First-principles data

| Formula | Case | Functional | Remark | Result |
|---|---|---|---|---|
| α-AlF₃(011̄2) with a single AlF₃ ad-unit | ligand transfer F* + SiHCl(CH3)2 → Cl* + SiHF(CH3)2, which hands Cl to the added Al atom (originally bonded to 5 F), surface unit cell of 1.92 nm² | ωB97M-V//r2SCAN+rVV10 | not checked against measurements | energy of the most strongly bound state found relative to the separated reactants -1.69 eV; ΔEr from the lowest-energy bound state found to the separated products 1.60 eV |
| fluorinated α-Al₂O₃(0001) with 10.2 F/nm² | ligand transfer F* + Zn(CH3)2 → CH3* + ZnF(CH3), which hands CH3 to a top Al atom (originally bonded to 2 O and 2 F), surface unit cell of 1.37 nm² | rev-vdW-DF2//r2SCAN+rVV10 | not checked against measurements; the starting site has a lower form | energy of the most strongly bound state found relative to the separated reactants -1.03 eV; ΔEr from the lowest-energy bound state found to the separated products 1.51 eV |
| (100) face of β-ZrF₄ | ligand transfer F* + SiHCl(CH3)2 → Cl* + SiHF(CH3)2, which hands Cl to a top Zr atom (originally bonded to 6 F), surface unit cell of 1.54 nm² | ωB97M-V//r2SCAN+rVV10 | not checked against measurements | energy of the most strongly bound state found relative to the separated reactants -1.28 eV; ΔEr from the lowest-energy bound state found to the separated products 1.17 eV |
| fluorinated β-Ga2O3(010), with 11.6 F per nm² | ligand transfer F* + TiCl4 → Cl* + TiFCl3, which hands Cl to a top Ga atom (originally bonded to 3 F and 2 O; already with 2 Cl in place of as many F), 1.37 nm² cell | r2SCAN+rVV10 | not checked against measurements; the surface is metastable, as it has a lower form | energy of the most strongly bound state found relative to the separated reactants -1.92 eV |
| LiF(100) facet | ligand transfer F* + ZrCl4 → Cl* + ZrFCl3, which hands Cl to a top Li atom (originally bonded to 5 F), surface unit cell of 1.18 nm² | rev-vdW-DF2//r2SCAN+rVV10 | not checked against measurements | energy of the most strongly bound state found relative to the separated reactants -0.78 eV; ΔEr from the lowest-energy bound state found to the separated products 0.94 eV |
| m-HfO₂(1̄11) fluorinated to 18.3 F per nm² | ligand transfer F* + In(CH3)3 → CH3* + InF(CH3)2, which hands CH3 to a top Hf atom (originally bonded to 5 F and 3 O), surface unit cell of 1.31 nm² | HSE06-D3(BJ)//r2SCAN+rVV10 | not checked against measurements; the starting site has a lower form; the surface is metastable, as it has a lower form | energy of the most strongly bound state found relative to the separated reactants -1.60 eV; ΔEr from the lowest-energy bound state found to the separated products 2.59 eV |
| fluorinated (101̄0)-oriented wurtzite ZnO, fluorine areal density 11.9×10¹⁴ cm⁻² | ligand transfer F* + HCl → Cl* + HF, which hands Cl to a top Zn atom (originally bonded to 4 F and 1 O), surface unit cell of 1.34 nm² | ωB97M-V//r2SCAN+rVV10 | not checked against measurements; the surface is metastable, as it has a lower form | energy of the most strongly bound state found relative to the separated reactants -1.01 eV; ΔEr from the lowest-energy bound state found to the separated products 0.48 eV |
| MgF₂(110) facet | ligand transfer F* + Sn(acac)2 → acac* + SnF(acac), which hands acac to a top Mg atom (originally bonded to 5 F), surface unit cell of 1.58 nm² | ωB97M-V//r2SCAN+rVV10 | not checked against measurements | energy of the most strongly bound state found relative to the separated reactants -2.88 eV; ΔEr from the lowest-energy bound state found to the separated products 2.28 eV |
| glassy AlOF | ligand transfer F* + AlCl2(CH3) → Cl* + AlFCl(CH3), which hands Cl to a top Al atom (originally bonded to 4 F and 2 O), surface unit cell of 1.39 nm² | ωB97M-V//r2SCAN+rVV10 | not checked against measurements; one site of one small amorphous model; the starting site has a lower form | energy of the most strongly bound state found relative to the separated reactants -2.08 eV; ΔEr from the lowest-energy bound state found to the separated products 2.12 eV |
| HfF₄(100) facet | ligand transfer F* + SiHCl(CH3)2 → Cl* + SiHF(CH3)2, which hands Cl to a top Hf atom (originally bonded to 6 F), surface unit cell of 1.52 nm² | HSE06-D3(BJ)//r2SCAN+rVV10 | not checked against measurements | energy of the most strongly bound state found relative to the separated reactants -1.30 eV; ΔEr from the lowest-energy bound state found to the separated products 1.15 eV |
| InF₃(011̄2) facet | ligand transfer F* + SiBr4 → Br* + SiFBr3, which hands Br to a top In atom (originally bonded to 6 F), surface unit cell of 1.17 nm² | ωB97M-V//r2SCAN+rVV10 | not checked against measurements | energy of the most strongly bound state found relative to the separated reactants -1.59 eV; ΔEr from the lowest-energy bound state found to the separated products 0.55 eV |